Calculated properties

| crystal | case | theory | remark | log10 of the uptake selectivity for Mo(110) over SiO₂ (ratio of rates) at 250 °C |
|---|---|---|---|---|
| bare Mo(110) versus amorphous SiO2 with 4.1 OH per nm² | initial uptake of MoO2Cl2 after the inhibitor butylphosphonic acid (100 Pa; a layer with a one-molecule gap in each cell wherever it stays), precursor at 10 Pa | transition-state theory on optB88-vdW//r2SCAN+rVV10 (no better than guessing on published processes) | r2SCAN+rVV10 missed its lab check on sticking probabilities; first steps on ideal surfaces, not a film's selectivity; one patch of a glass that a learned potential made; the slab has a lower form; this approach missed its lab check on selectivity; uptake on SiO2 may be too high | -12.1 |